Calculated properties

- interstitial O at the asymmetric 48.9° grain boundary (1 -4 0)/(-10 -2 7) (Σ51) in bcc Mo, site ranked 23 of 121 from the most stable by a learned potential, 0.81 solute atoms per nm²: LAK + Landauer transport (remark: the same calculation in r2SCAN missed its lab check on pure metals' clean boundaries) specific resistance added to the clean boundary's 0.030 fΩ m², specific resistance 1.10 fΩ m², mean electron reflection probability (incident from the (1 -4 0) grain) 57.2 %, mean electron reflection probability (incident from the (-10 -2 7) grain) 55.1 %, Landauer conductance per area 0.5122 ×10¹⁵ S/m²
- NiAl bicrystal (CsCl structure type) with Ni atoms replaced by Al at its Σ9 (221)[1-10] symmetric tilt boundary, solute coverage 1.35 atoms/nm²: PBEsol + Landauer transport (remark: the same calculation in r2SCAN missed its lab check on pure metals' clean boundaries; a lower structure may exist; may not be converged) specific resistance added to the clean boundary's -0.040 fΩ m², specific resistance 1.03 fΩ m², mean electron reflection probability 52.2 %, Landauer conductance per area 0.5086 ×10¹⁵ S/m²
- Σ11 (113) symmetric tilt grain boundary about the [1-10] axis in fluorite CoSi2, with Sn substituting for Si, solute coverage 1.07 atoms/nm²: r²SCAN + Landauer transport (remark: this method missed its lab check on pure metals' clean boundaries; may not be converged) specific resistance added to the clean boundary's -0.030 fΩ m², specific resistance 1.95 fΩ m², mean electron reflection probability 61.0 %, Landauer conductance per area 0.3125 ×10¹⁵ S/m²
- interstitial F at the Σ11 (113)[1-10] symmetric tilt grain boundary in L12 Al3Sc, solute coverage 0.9 atoms/nm²: r²SCAN + Landauer transport (remark: this method missed its lab check on pure metals' clean boundaries; may not be converged) specific resistance added to the clean boundary's -0.17 fΩ m², specific resistance 1.57 fΩ m², mean electron reflection probability 47.2 %, Landauer conductance per area 0.3016 ×10¹⁵ S/m²
- F at the Σ5 (210)[001] symmetric tilt grain boundary in fcc Ir, Ir-site substitution, solute areal density 3.03 nm⁻²: PBEsol + spin-orbit coupling + Landauer transport (remark: the same calculation in r2SCAN missed its lab check on pure metals' clean boundaries; the solute changed the boundary's structure; may not be converged) specific resistance added to the clean boundary's 0.289 fΩ m², specific resistance 0.787 fΩ m², mean electron reflection probability 60.6 %, Landauer conductance per area 0.7701 ×10¹⁵ S/m²
- W occupying Al sites at a symmetric tilt boundary in CsCl-type RuAl (Σ = 5, boundary plane (310), tilt axis [001]), solute coverage 3.55 atoms/nm²: r²SCAN + Landauer transport (remark: this method missed its lab check on pure metals' clean boundaries; the solute hardly binds there; the solute's site lies off the boundary plane; may not be converged) specific resistance added to the clean boundary's 0.18 fΩ m², specific resistance 2.57 fΩ m², mean electron reflection probability 77.0 %, Landauer conductance per area 0.2996 ×10¹⁵ S/m²
- Al at the Σ17 (410)[001] symmetric tilt grain boundary in fcc Cu, Cu-site substitution, solute areal density 3.79 nm⁻²: PBEsol + Landauer transport (remark: the same calculation in r2SCAN missed its lab check on pure metals' clean boundaries; may not be converged) specific resistance added to the clean boundary's 0.030 fΩ m², specific resistance 0.158 fΩ m², mean electron reflection probability 15.3 %, Landauer conductance per area 0.9648 ×10¹⁵ S/m²
- F interstitial at the asymmetric 70° (10 -6 -4 1)/(8 -6 -2 -9) grain boundary in hcp Ru, site no. 57 of 79 in order of increasing energy from a machine-learning potential, 0.99 solutes per nm²: LAK + Landauer transport (remark: the same calculation in r2SCAN missed its lab check on pure metals' clean boundaries; it moved off that site as it relaxed) specific resistance added to the clean boundary's 0.030 fΩ m², specific resistance 0.795 fΩ m², mean electron reflection probability (incident from the (10 -6 -4 1) grain) 52.9 %, mean electron reflection probability (incident from the (8 -6 -2 -9) grain) 58.5 %, Landauer conductance per area 0.7001 ×10¹⁵ S/m²
- Cu at the Σ5 (210)[001] symmetric tilt grain boundary in fcc Rh, Rh-site substitution, solute areal density 6.19 nm⁻²: r²SCAN + Landauer transport (remark: this method missed its lab check on pure metals' clean boundaries; may not be converged) specific resistance added to the clean boundary's 0.256 fΩ m², specific resistance 0.565 fΩ m², mean electron reflection probability 57.1 %, Landauer conductance per area 1.011 ×10¹⁵ S/m²
- P solutes at the symmetric Σ3 (111)[1-10] tilt boundary in bcc W, interstitially segregated, 1.44 solute atoms per square nanometre: PBEsol + spin-orbit coupling + Landauer transport (remark: the same calculation in r2SCAN missed its lab check on pure metals' clean boundaries; the functionals differ widely on the added resistance; may not be converged) specific resistance added to the clean boundary's -0.080 fΩ m², specific resistance 1.37 fΩ m², mean electron reflection probability 51.9 %, Landauer conductance per area 0.3801 ×10¹⁵ S/m²
- Ni on the Al site at the (101)[010] symmetric tilt grain boundary of θ-CuAl2, solute coverage 1.08 atoms/nm²: LAK + Landauer transport (remark: the same calculation in r2SCAN missed its lab check on pure metals' clean boundaries; a lower structure of the clean boundary exists; may not be converged) specific resistance added to the clean boundary's -0.019 fΩ m², specific resistance 0.658 fΩ m², mean electron reflection probability 38.6 %, Landauer conductance per area 0.5872 ×10¹⁵ S/m²
- cobalt replacing molybdenum at a (112)[1-10] symmetrical tilt boundary in C11b MoSi2, solute coverage 1.22 atoms/nm²: PBEsol + Landauer transport (remark: the same calculation in r2SCAN missed its lab check on pure metals' clean boundaries; may not be converged; sensitive to the cell, as the crystal has few channels) specific resistance added to the clean boundary's 1.8 fΩ m², specific resistance 15.6 fΩ m², mean electron reflection probability 69.2 %, Landauer conductance per area 0.04448 ×10¹⁵ S/m²
- Ti replacing Si at the (101) twin boundary of C54-type TiSi2, solute loading 1.24 atoms nm⁻², a the shortest axis, c the longest: r²SCAN + Landauer transport (remark: this method missed its lab check on pure metals' clean boundaries; may not be converged) specific resistance added to the clean boundary's 0.463 fΩ m², specific resistance 1.45 fΩ m², mean electron reflection probability 48.2 %, Landauer conductance per area 0.3334 ×10¹⁵ S/m²
- Ti-for-Ni substitution at the (110) twin boundary of MnP-structure NiSi, solute coverage 2.94 atoms/nm²: r²SCAN + Landauer transport (remark: this method missed its lab check on pure metals' clean boundaries; may not be converged) specific resistance added to the clean boundary's 0.9 fΩ m², specific resistance 2.08 fΩ m², mean electron reflection probability 55.7 %, Landauer conductance per area 0.2682 ×10¹⁵ S/m²
- Cu at the Σ = 9 (221)[1-10] symmetric tilt grain boundary in fcc Al, interstitially segregated, 4.18 solute atoms per square nanometre: r²SCAN + Landauer transport (remark: this method missed its lab check on pure metals' clean boundaries; the solute changed the boundary's structure; may not be converged) specific resistance added to the clean boundary's 0.027 fΩ m², specific resistance 0.414 fΩ m², mean electron reflection probability 36.4 %, Landauer conductance per area 0.8782 ×10¹⁵ S/m²